Calculations on Pr3Zn11 (Immm) with r²SCAN yield a colour CIELAB (L*) of 81, a colour CIELAB (a*) of 1, a colour CIELAB (b*) of -1 and a colour CIELAB (C*) of 1.
Calculations on NiScS2 (P3m1) with r²SCAN yield a nearest neighbours (Ni–S) of 2.21 Å and a nearest neighbours (Sc–S) of 2.54 Å.
With r2SCAN+U, we obtain for monoclinic Ba2CuP2O8 (C2/m) a quadrupole coupling size (Cu) of 46.8 MHz, a highest NQR line (Cu) of 23.4 MHz, a field gradient Vzz (P) of -1.81 ×10²¹ V/m² and a field gradient's asymmetry (P) of 0.92.
With r²SCAN, we obtain for rhombohedral Ga2Zn3Cu4 (R-3m) an electrons per atom (filled shells, Ga 4p) of 2.6 and a band centre from the Fermi level (filled shells, Ga 4p) of -3.77 eV.